Computed values

Crystal  Symmetry  Case  Theory  Remark  Result
wurtzite GaN  -  N_i-As_N associate, N↑ − N↓ equivalent to 1 μB at q = +2 and 0 μB at q = +1  r2SCAN meta-GGA  it has rearranged away from the named sites; one charge is never the lowest (negative U); the pair isn't bound at some charges; such values missed their lab check  reorganisation energy λ for q = +2, starting at the q = +1 equilibrium geometry 0.55 eV; Huang–Rhys factor S for relaxation in charge state +2 from the geometry of charge state +1 15; effective vibrational energy ħΩ of the charge +2 state along the +2/+1 configuration coordinate 31 meV; reorganisation energy λ for q = +1, starting at the q = +2 equilibrium geometry 0.62 eV; Huang–Rhys factor S for relaxation in charge state +1 from the geometry of charge state +2 16; effective vibrational energy ħΩ of the charge +1 state along the +2/+1 configuration coordinate 33 meV
rutile TiO2  P42/mnm  Os on Ti's site, net spin 2 μB at charge +2 and 3 μB at charge +1  HSE06 hybrid DFT  depends on the cell's size; such values missed their lab check  reorganisation energy λ for q = +2, starting at the q = +1 equilibrium geometry 0.80 eV; Huang–Rhys factor S for relaxation in charge state +2 from the geometry of charge state +1 16; effective vibrational energy ħΩ of the charge +2 state along the +2/+1 configuration coordinate 41 meV; reorganisation energy λ for q = +1, starting at the q = +2 equilibrium geometry 0.89 eV; Huang–Rhys factor S for relaxation in charge state +1 from the geometry of charge state +2 18; effective vibrational energy ħΩ of the charge +1 state along the +2/+1 configuration coordinate 42 meV
monoclinic HfO2  -  La_Hf-C_O associate, 4-coordinate O site, mean O–Hf bond length 2.20 Å, spin-only moments 1 μB (charge -2) and 0 μB (charge -3), charge -3 in a higher-lying local minimum  r2SCAN meta-GGA  the pair isn't bound at some charges; such values missed their lab check  reorganisation energy λ for q = -2, starting at the q = -3 equilibrium geometry 0.90 eV; Huang–Rhys factor S for relaxation in charge state -2 from the geometry of charge state -3 27; effective vibrational energy ħΩ of the charge -2 state along the -2/-3 configuration coordinate 26 meV; reorganisation energy λ for q = -3, starting at the q = -2 equilibrium geometry 0.88 eV; Huang–Rhys factor S for relaxation in charge state -3 from the geometry of charge state -2 26; effective vibrational energy ħΩ of the charge -3 state along the -2/-3 configuration coordinate 26 meV
alpha-quartz SiO2  P3221  Al on Si's site next to Sn on Si's site, net spin 1 μB at charge 0 and 0 μB at charge -1  DD-r²SCAN  the pair isn't bound at some charges; such values missed their lab check  reorganisation energy λ for q = 0, starting at the q = -1 equilibrium geometry 1.42 eV; Huang–Rhys factor S for relaxation in charge state 0 from the geometry of charge state -1 38; effective vibrational energy ħΩ of the charge 0 state along the 0/-1 configuration coordinate 31 meV; reorganisation energy λ for q = -1, starting at the q = 0 equilibrium geometry 1.59 eV; Huang–Rhys factor S for relaxation in charge state -1 from the geometry of charge state 0 36; effective vibrational energy ħΩ of the charge -1 state along the 0/-1 configuration coordinate 37 meV